Calculated properties

Nb₁₁Os (No. 71), under 6 GPa by r2SCAN meta-GGA → near-Fermi-level density of states (DOS, window half-width ≈ 0.4 eV) 1.035 states/eV per atom
MgHf₂Au₃ (No. 123), under 10 GPa by PET-OMat-S (machine-learned potential) (remark: without LO-TO splitting) → ω_max(Γ) 275 cm-1
TiTe₄ (No. 124) by vdW-DF-cx → near-Fermi-level density of states (DOS, window half-width ≈ 0.2 eV) 0.284 states/eV per atom
LuSbI₆ (No. 5), +2% equibiaxial strain in (001) by r²SCAN+D3(BJ) (remark: without LO-TO splitting) → ω_max(Γ) 156 cm-1
Ti₂GaGe₃ (No. 38), +0.8% equibiaxial strain in (001) by r2SCAN meta-GGA → distance from germanium to the furthest atom in its first coordination sphere 3.220 Å, strain along the (001) plane normal -0.457 %
W₄Al₃ (No. 139) by DFT-LDA → near-Fermi-level density of states (DOS, window half-width ≈ 0.2 eV) 0.488 states/eV per atom
MgScCu2 (Immm) by MS-PBEl → near-Fermi-level density of states (DOS, window half-width ≈ 0.4 eV) 0.604 states/eV per atom
IrPtGe (No. 189) by r²SCAN+SOC → computed E_gap 0.00 eV
CrMn₂Ga (No. 225), +2.4% equibiaxial strain in (001) by r²SCAN+SOC (remark: doubtful: the run may have ended in a false, metastable or unconverged electronic or spin state) → net magnetization 2.88 μB/atom
NaAlAsH (P63mc), at 9 GPa by r2SCAN meta-GGA → change in cell volume -16.10 %
Au₂AgZn (No. 123) by r²SCAN+D3(BJ) → formation energy -0.17 eV atom⁻¹
ordered Ta₁.₅Nb₀.₅Au₃ (No. 38) by HSE06 hybrid DFT → average volume per atom 17.4 Å^3/atom
CsIBr₂ (No. 194) by DFT (PBEsol) → direction-averaged optical dielectric constant 2.709, direction-averaged n(0) 1.646, double refraction (n_e − n_o) 0.505
TiSiC₂ (No. 115), under uniaxial strain of -1% in the [110] direction by PBEsol on HSE06 bands + SOC → one-third of the trace of the hole mobility tensor at room temperature 152.9 cm²/(V s), longitudinal hole mobility μ_h (along the stress, T = 300 K) 79.19 cm²/(V s), μ_p (⊥ stress, avg., 300 K) 189.8 cm²/(V s)
ordered CaZnS₁.₅Se₀.₅ (No. 6) by WC → computed min. direct gap 1.558 eV
Pd3TeS3Se2 (P3m1) by r²SCAN+D3(BJ) (remark: without LO-TO splitting) → ω_max(Γ) 282 cm-1
LiMoOsGa (No. 216) by HSE06 hybrid DFT → near-Fermi-level density of states (DOS, window half-width ≈ 0.2 eV) 0.041 states/eV per atom, Voigt–Reuss–Hill shear modulus 93.08 GPa, isotropic Young's modulus in the Voigt–Reuss–Hill (VRH) scheme 243.8 GPa, elastic constant C11 289.7 GPa, elastic constant C12 175.3 GPa, elastic constant C44 129.1 GPa
ordered CsYS₁.₅Te₀.₅ (No. 156) by DFT (PBEsol) → bulk modulus K 41 GPa
Mg₃Y₃Zn₂Al (No. 189) by r2SCAN meta-GGA → intrinsic resistivity at 300 K 38.3 μΩ-cm
Ga3AlP3Sb (R3m), on the lattice of Ga3AlAs3Sb by DFT (PBEsol) → computed E_gap 0.00 eV
ZrZnAl₂ (No. 123) by DFT (PBEsol) → near-Fermi-level density of states (DOS, window half-width ≈ 0.2 eV) 0.243 states/eV per atom, ⟨v_F⟩ 8.346 10⁵ m/s
CaZrN₂ (No. 166), +1% equibiaxial strain in (0001) by r2SCAN meta-GGA → strain along the (0001) plane normal -0.414 %
Li₂BaSnTe₂Se₂ (No. 42) by PET-OMat-S (machine-learned potential) → lowest zone-center optical phonon frequency (negative if imaginary) 47.97 cm-1
Cu₂ZnSnS₂Se₂ (No. 42) by HSE06 hybrid DFT → formation energy -0.55 eV atom⁻¹
NbPt₃S₈ (No. 164) by rVV10 → average volume per atom 20.0 Å^3/atom
Zn3SSeTe (Imm2) by LAK (remark: doubtful: it includes the strain energy of another functional's geometry) → formation energy -0.82 eV atom⁻¹
La₃Bi₂S (No. 71) by PET-OMAD-S (machine-learned potential) → average volume per atom 31.8 Å^3/atom
SnGe6Si (R3m) by HSE06 hybrid DFT (remark: doubtful) → computed E_gap 0.23 eV
MnFePtGa (No. 216), at the lattice parameters of MnFeNiGa by HSE06 hybrid DFT → net magnetization 1.66 μB/atom
V5Si (Cmmm) by DFT (PBEsol) → near-Fermi-level density of states (DOS, window half-width ≈ 0.2 eV) 0.957 states/eV per atom, Voigt–Reuss–Hill shear modulus 62.64 GPa, isotropic Young's modulus in the Voigt–Reuss–Hill (VRH) scheme 170.4 GPa, Poisson's ratio ν_H in the Hill approximation 0.360, longitudinal sound speed in the polycrystalline material 6.841 km s⁻¹, aggregate shear-wave velocity V_S 3.196 km s⁻¹
HfZr₂Pd (No. 123) by DFT (PBEsol) → average volume per atom 19.8 Å^3/atom
CaYSn₂ (No. 123) by r²SCAN-L → computed E_gap 0.00 eV